{"compound": "InGa2Al3Sb6", "space_group": "P31m", "method": "DFT-PBE", "a-axis length [Å]": 7.681, "c-axis length [Å]": 7.296, "theoretical density [g/cm3]": 4.748, "average nearest-neighbor distance ⟨dNN⟩ [Å]": 2.705, "shortest interatomic distance [Å]": 2.675}
{"compound": "cubic strontium stannate", "space_group": "Pm-3m", "method": "DFT-PBE", "a-axis length [Å]": 4.108}
{"compound": "CsCl-type SrCd", "method": "DFT-PBEsol", "a-axis length [Å]": 3.983, "experimental value": "a = 4.011 Å (CsCl type)"}
{"compound": "CdSnS3", "space_group": "R-3", "method": "DFT-PBE", "a-axis length [Å]": 6.626, "c-axis length [Å]": 18.04, "theoretical density [g/cm3]": 4.755, "average nearest-neighbor distance ⟨dNN⟩ [Å]": 2.569, "shortest interatomic distance [Å]": 2.567}